DFT results

1. Zr₃Te [I-4, No. 82]: r²SCAN calculated band gap 0.00 eV
2. CaCuAs [P63/mmc]: r2SCAN+rVV10 volume 19.6 Å³/atom